P6_3mc ZnO(11-20) with a Fm-3m Ir(100) overlayer; r2SCAN+rVV10 with HSE06 band edges (remark: this method failed a lab check: a barrier's change between two metals on one substrate); electron barrier height: 0.12 eV; hole barrier height: 2.40 eV [lab value: Ir on ZnO: Schottky barrier for electrons = 0.64 eV ((000-1) face, low-defect crystal, remote oxygen plasma, air-exposed, ideality factor 1.36, I-V)]
6H SiC(10-10) with a Cmcm V2B3(010) overlayer; r2SCAN+rVV10 with HSE06 band edges (remark: this method failed a lab check: a barrier's change between two metals on one substrate); electron barrier height: 1.53 eV; hole barrier height: 1.38 eV
Rh(111) on Pb-ended PbTiO3(100) (tetragonal perovskite structure); r2SCAN+rVV10 with HSE06 band edges; electron barrier height: 1.52 eV
monolayer HfSe2 on Nb(110); r2SCAN+rVV10 with HSE06 band edges (remark: this method failed a lab check: a barrier's change between two contacts, against spectra); electron barrier height: 0.184 eV; hole barrier height: 0.952 eV
CoSi2 on InP(001); r2SCAN with HSE06 band edges (remark: this method failed a lab check: a barrier's change between two contacts on one III–V crystal; this method failed a lab check: a barrier's change between two nitrides or other such compounds on Si or Ge); electron barrier height: 0.38 eV; hole barrier height: 0.96 eV
Fm-3m CaF2(110) with a P6/mmm TaB2(10-11) overlayer; r2SCAN+rVV10 with HSE06 band edges (remark: this method failed a lab check: a barrier's change between two metals on one substrate); electron barrier height: 3.03 eV; hole barrier height: 6.46 eV
SiGe/La0.9Ga0.1O1.5 interface; r2SCAN with hybrid band edges (remark: a learned potential made the glass; this method failed its lab check); conduction band offset (insulator minus the semiconductor): 2.172 eV; valence band offset (barrier for holes from the semiconductor into the insulator): 2.157 eV
I4/mmm Ca4Bi2O(001) with a Pa-3 PdSb2(100) overlayer; r2SCAN+rVV10 with HSE06 band edges (remark: this method failed a lab check: a barrier's change between two metals on one substrate); electron barrier height: 1.15 eV; hole barrier height: -0.23 eV
PdGa5/4H-SiC(0001); r2SCAN with HSE06 band edges (remark: this method failed its lab check); electron barrier height: 1.46 eV; hole barrier height: 1.68 eV
Er3Si5 on Si(111), with segregated Zr; r2SCAN with HSE06 band edges (remark: this method failed its lab check; 4f levels left out); electron barrier height: 0.13 eV; hole barrier height: 0.99 eV
amorphous B2O3 on GaN; r2SCAN with hybrid band edges (remark: a learned potential made the glass; this method failed a lab check: barrier for electrons); conduction band offset (insulator minus the semiconductor): 4.689 eV
Ag(111) deposited on corundum-structured Ga2O3(11−20); r2SCAN+rVV10 with HSE06 band edges; electron barrier height: 0.65 eV
Im-3m W(111) on P63/m Ca5P3O12F(0001); r2SCAN+rVV10 with HSE06 band edges (remark: this method failed a lab check: a barrier's change between two metals on one substrate); electron barrier height: 2.83 eV; hole barrier height: 4.71 eV
Be/InGaAs2(110); r2SCAN with HSE06 band edges (remark: this method failed a lab check: a barrier's change between two contacts on one III–V crystal; this method failed a lab check: a barrier's change between two nitrides or other such compounds on Si or Ge); electron barrier height: -0.39 eV; hole barrier height: 0.91 eV
substitutional B on the Ge site at the NiGe(212)/Ge(001) interface, sheet concentration of 1.55×10¹⁴ atoms/cm²; hybrid DFT (HSE06) (remark: this method puts another site lower; an idealized interface; the same calculation in r2SCAN failed its lab check); Φ_Bn: 0.68 eV; Φ_Bp: 0.06 eV
I222 Ag2BaSnS4(010) with a P6_3/mmc Zr(10-10) overlayer; r2SCAN+rVV10 with HSE06 band edges (remark: this method failed a lab check: a barrier's change between two metals on one substrate); electron barrier height: 0.46 eV; hole barrier height: 0.86 eV